r2SCAN predicts that the Ti4IrAu (110) surface (P4/mmm) (4.3 Å film) has a density of states N(E) averaged over approximately E_F ± 0.2 eV of 1.585 states/eV per atom.

LDA gives Sc4RhAu2Ag (R-3m) a density of states N(E) averaged over approximately E_F ± 0.2 eV of 0.805 states/eV per atom.